DFT results

Calculations on an O atom (bonded to 3 Al at 1.75 to 1.82 Å; 3.5 Å from the defect's centre; 3.4 Å into the amorphous Al2O3 from the interface) at an O vacancy with added 2 H (charge +2; 0.4 Å into the amorphous Al2O3 from the interface) in a stack of non-crystalline Al2O3 layer over a non-crystalline SiO2 underlayer with hybrid DFT (HSE06) (remark: one small model of the interface; includes a wider rearrangement of the stack) yield a ground-state intrinsic atomic orbital (IAO) charge on the oxygen atom of -0.90 e. Calculations on an O atom (bonded to 4 Hf at 2.08 to 2.42 Å; 2.1 Å from the defect's centre; 5.3 Å into the monoclinic HfO2 from the interface) at an O vacancy (charge +2; 5.9 Å into the monoclinic HfO2 from the interface) in a stack of m-phase HfO2(001) on an amorphous SiO2 layer with hybrid DFT (HSE06) (remark: one small model of the interface) yield a ground-state intrinsic atomic orbital (IAO) charge on the oxygen atom of -0.81 e. With hybrid DFT (HSE06), we obtain for an O atom (bonded to 1 H at 0.98 Å, 1 Ga at 1.85 Å and 1 Zn at 2.00 Å; bonded to the added H; 1.6 Å into the amorphous InGa3Zn2O8 from the interface) at a Ga vacancy with added H (charge 0; 1.5 Å into the amorphous InGa3Zn2O8 from the interface) in a stack of non-crystalline Al2O3 layer over a non-crystalline InGa3Zn2O8 underlayer (remark: one small model of the interface; includes a wider rearrangement of the stack; atoms move off their sites) a ground-state intrinsic atomic orbital (IAO) charge on the oxygen atom of -0.85 e. With hybrid DFT (HSE06), we obtain for an O atom (bonded to 1 H at 0.96 Å and 2 In at 2.10 to 2.19 Å; bonded to the added H; 4.0 Å into the amorphous InGaZnO4 from the interface) at an O vacancy with added 2 H (charge +4; 6.0 Å into the amorphous InGaZnO4 from the interface) in a stack of amorphous SiO2 on amorphous InGaZnO4 (remark: one small model of the interface; includes a wider rearrangement of the stack; an unsure alignment; the passivant doesn't stay bonded at the defect) a ground-state intrinsic atomic orbital (IAO) charge on the oxygen atom of -0.74 e. Calculations on an O atom (bonded to 4 Ga at 1.91 to 2.08 Å; 0.2 Å from the defect's centre; 1.4 Å into the GaN from the interface at the Ga face (0001) of GaN) at an N vacancy (charge +3; 1.3 Å into the GaN from the interface at the Ga face (0001) of GaN) in a stack of SiO2 on the polar faces of GaN with hybrid DFT (HSE06) (remark: one small model of the interface; includes a wider rearrangement of the stack; atoms move off their sites) yield a ground-state intrinsic atomic orbital (IAO) charge on the oxygen atom of -0.71 e. Calculations on an O atom (bonded to 3 Si at 1.83 to 1.85 Å; 4.0 Å from the defect's centre; 1.3 Å into the 4H-SiC from the interface) at interstitial C (charge +2; 1.6 Å into the amorphous SiO2 from the interface) in a stack of SiO2/4H-SiC(1-100) stack with hybrid DFT (HSE06) (remark: one small model of the interface; includes a wider rearrangement of the stack; atoms move off their sites) yield a ground-state intrinsic atomic orbital (IAO) charge on the oxygen atom of -0.78 e. With hybrid DFT (HSE06), we obtain for an O atom (bonded to 2 Si at 1.62 to 1.65 Å with an angle of 137°; 3.8 Å from the defect's centre; 0.5 Å into the amorphous SiO2 from the interface) at a Si dangling bond (backed by three Si, a centre of the Pb family) (charge +1; 1.5 Å into the Si from the interface) in a stack of SiO2/Si(111) (remark: one small model of the interface) a ground-state intrinsic atomic orbital (IAO) charge on the oxygen atom of -0.90 e.